When a beryllium-on-lead substitution (BePb) in ordered PbZr₀.₅Ti₀.₅O₃ [R3m] (substitutional site 3a, coordination number 9 with O ligands, mean bond length at the site 2.77 Å) is calculated with DD-RSH-CAM (remark: this charge state isn't settled), the distance from the Be atom to its nearest neighbour, O (charge +3) is 1.61 Å, the displacement of the Be atom from the lattice site (charge +3) is 1.05 Å, the distance from the Be atom to its nearest neighbour, O (charge 0) is 1.54 Å, the displacement of the Be atom from the lattice site (charge 0) is 1.47 Å, the distance from the Be atom to its nearest neighbour, O (charge -1) is 1.54 Å and the displacement of the Be atom from the lattice site (charge -1) is 1.48 Å.